Simulation summary

The band of the bend of CH bonded to two C and Ru (mixed with the skeletal bend at CH bonded to two C and Ru; the 6th highest in wavenumber of 6 such; 5 modes per cell) at the reacting site after the step Si-H* + RuCp2 → Si-Ru(C5H5)* + CpH on H-terminated Si(100)-(2×1) (one H per dimer atom) (1.2 nm² cell) was studied in DFT (PBEsol) (remark: not checked against measurements; the product may have lower forms; rough, from few k-points), where its integrated IR absorption intensity per cell, summed over both in-plane polarisations equals 41 km/mol. Within DFT (PBEsol), the band of the O-H stretch of weakly hydrogen-bonded OH bonded to Si (3 modes per cell) at the reacting site before the step O-H* + Hf(OMe)4 → O-Hf(OMe)3* + MeOH on α-cristobalite SiO2(101) with 4.9 single silanols per nm² (1.6 nm² cell) (remark: not checked against measurements; rough, from few k-points) is found to have an integrated IR absorption intensity per cell, summed over both in-plane polarisations of 1600 km/mol. Within rev-vdW-DF2, the band of the scissor of SiH2 bonded to C and Ge (one mode per cell) at the reacting site after the step SiH3CH3(g) → SiH2CH3* + H* (at two bonded surface atoms (bare Ge and bare Ge)) on otherwise H-passivated (110) surface of Ge (1.4 nm² cell) (remark: not checked against measurements; the product may have lower forms) is found to have an I$_{IR}$ per cell (E ⊥ surface) of 1.0 km/mol. Within rev-vdW-DF2, the band of the skeletal bend at Hf bonded to F and six O (mixed with the skeletal bend at W bonded to five F and two O; the 2nd highest in wavenumber of 4 such; one mode per cell) at the reacting site after the step O-H* + WF6 → O-WF5* + HF on hydroxylated (-111) face of monoclinic-phase HfO$_{2}$ with singly coordinated OH at 2.3 nm⁻² and bridging OH at 2.3 nm⁻² (1.3 nm² cell) (remark: not checked against measurements; the product may have lower forms) is found to have an I$_{IR}$ per cell (E ⊥ surface) of 1.6 km/mol. The band of the skeletal bend at Mo bonded to five F and three Ru (mixed with the skeletal bend at Ru bonded to F and 9 Ru; Ru-F stretch of F bonded to Mo and Ru; 5 modes per cell) at the reacting site after the step MoF6 → MoF5* + F* on bare Ru(0001) (1.0 nm² cell) was studied in rev-vdW-DF2 (remark: not checked against measurements; the product may have lower forms), where its I$_{IR}$ per cell (E ⊥ surface) equals 11 km/mol. Within r²SCAN+rVV10, the band of the antisymmetric N-H stretch of weakly hydrogen-bonded NH2 bonded to Si (one mode per cell) at the reacting site after the step N-H* + SiH3(NiPr2) → N-SiH3* + HNiPr2 on β-Si$_{3}$N$_{4}$(0001) with NH$_{2}$ and NH coverages of 6.0 and 6.0 nm⁻² (1.5 nm² cell) (remark: not checked against measurements; the product may have lower forms) is found to have an I$_{IR}$ per cell (E ⊥ surface) of 2.6 km/mol. The band of the wag of CH2 bonded to C and S (mixed with the rock of CH3 bonded to C; one mode per cell) at the reacting site after the step EtSH → SEt* + H* (EtSH dissociates at a bond to H) on clean Mo(110) (1.1 nm² cell) was studied in rev-vdW-DF2 (remark: not checked against measurements; the product may have lower forms), where its I$_{IR}$ per cell (E ⊥ surface) equals 8.4 km/mol. The band of the bend of OH bonded to two Al (the 2nd highest in wavenumber of 6 such; one mode per cell) on a-Al$_{2}$O$_{3}$ surface at a coverage of 7.2 OH/nm² (1.1 nm² cell) was studied in r²SCAN+rVV10 (remark: not checked against measurements; one small patch, and a learned potential made the glass), where its I$_{IR}$ per cell (E ⊥ surface) equals 0.0 km/mol. The band of the less bonded N-H stretch of hydrogen-bonded NH2 bonded to Ga (3 modes per cell) on (0001) surface of GaN with three quarters of the outermost gallium atoms bonded to NH$_{2}$ and the remainder to NH$_{3}$ (1.0 nm² cell) was studied in DFT (PBEsol) (remark: not checked against measurements; the slab has an unscreened polarization field; rough, from few k-points), where its integrated IR absorption intensity per cell, summed over both in-plane polarisations equals 210 km/mol.